Computed values

compound & symmetry & system & theory & remark & activation energy of diffusion with equilibrium vacancies (Ti-rich) [eV] & activation energy of diffusion with equilibrium vacancies (Si-rich) [eV] \\
\hline
SiTi & Pnma, orthorhombic & vacancy-mediated migration of Pd, replacing titanium, paired with a titanium vacancy, axes b < c < a, rich limits from the pure elements or spontaneous vacancy formation, competing compounds not considered & RPBE on r2SCAN geometries & the same calculation in r2SCAN missed its lab check; diffusion in real samples may be far faster & 5.74 & 4.26 \\